1. Cu (Fm-3m), Mn-P pair (Mn on Cu's site and P on Cu's site), 108-site supercell, 4.41 Å apart, on lattice sites 4.37 Å apart, sharing 2 host neighbours: r2SCAN change in the relaxation volume on pairing -0.1 Å³, largest displacement of a host atom 0.04 Å, Bader charge of Mn 0.72 e, shortest Mn-Cu distance 2.55 Å, displacement of Mn off the lattice site 0.01 Å, Bader charge of P -0.57 e
2. a-InGaO (In:Ga = 1:1), In atom (bonded to 6 O at 2.10 to 2.37 Å), defect-free, quenched sample 6: LAK on r2SCAN geometries (remark: such values missed their lab check, which had only other elements; a learned potential made the glass) quadrupole coupling C_Q of ¹¹⁵In -187 MHz
3. CoCl$_{2}$* → CoCl* + Cl* on H-precovered Co/Si-terminated CoSi(100) (15.4 H/nm²), 1.17 nm² cell: harmonic transition-state theory on r2SCAN+rVV10//rev-vdW-DF2 (remark: the same calculation in rev-vdW-DF2 missed its lab check on clean surfaces' barriers; the barrier may be too high, as the path starts above the reactants' lowest state; the energy of spin polarization is rev-vdW-DF2's; the slab's lower magnetic state isn't used; may be off by tenths of an eV, from the treatment of spin) log10 of the forward rate constant in s⁻¹ (200 °C) 1.0, log10 of the forward rate constant in s⁻¹ (300 °C) 3.1, log10 of the forward rate constant in s⁻¹ (400 °C) 4.6
4. surface reaction Hf(NH)I_ads → HfI_ads + NH_ads at the Hf/N-terminated (100) surface of HfN: rev-vdW-DF2 (remark: the saddle is mainly another motion than the bond's breaking) Hf-N distance in the transition state (breaking bond) 3.80 Å, magnitude of the transition state's imaginary frequency (rigid slab) 13 cm-1, net Bader charge on the adsorbate in the transition state -0.94 e, zero-point correction to the forward barrier 0.00 eV
5. a-InGaO (In:Ga = 1:2), O atom (bonded to 2 In and 1 Ga at 1.83 to 2.22 Å), defect-free, quenched sample 3: LAK on r2SCAN geometries (remark: such values missed their lab check; a learned potential made the glass) quadrupole coupling C_Q of ¹⁷O 5.13 MHz
6. Mo(110)-(2×1)-O with O in threefold hollows at half-monolayer coverage, band of the rock of CH3 bonded to N (the 2nd highest in wavenumber of 4 such; one mode per cell) at the reacting site after the step SiMe3(NMe2) → SiMe3* + NMe2*, 1.1 nm² cell: r2SCAN+rVV10 (remark: not checked against measurements; the product may have lower forms) infrared intensity (per cell, field normal to the surface) 0.5 km/mol
7. hexagonal Zr (P6$_{3}$/mmc), Fe_Zr at the prismatic ⟨a⟩ edge dislocation, Burgers vector 1/3⟨11-20⟩, line along [0001], glide plane (1-100), one defect per 10.2 Å of line: PBEsol distance from Fe to its nearest atom (in the bulk) 3.06 Å, Löwdin charge of Fe (in the bulk) 0.55 e, Hirshfeld moment of Fe (in the bulk) 2.64 μB
8. Ga-substituted perovskite SrZrO$_{3}$ (1 Ga_Zr + 1 H_i per 8 f.u.), lowest arrangement found, stress-free, space group P1, pseudocubic axes a ≤ b ≤ c: r2SCAN+rVV10 (remark: not checked against measurements) lattice constant a 4.071 Å, lattice constant b 4.083 Å, lattice constant c 4.100 Å, volume per formula unit 68.14 Å³, mean bond angle at the anions that join octahedra 156.4 degrees, largest deviation of a cell angle from 90° 0.5 degrees